At the HSE06+D3(BJ) level, neutral Sn on the S site (next to 1 Nb and 2 Sn) in monoclinic SnHfNb2S8 [P2/m] (24-atom cell, μi = μi(pure element)) (remark: doubtful: it includes the strain energy of another functional's geometry) shows a formation energy E_f of 1.20 eV.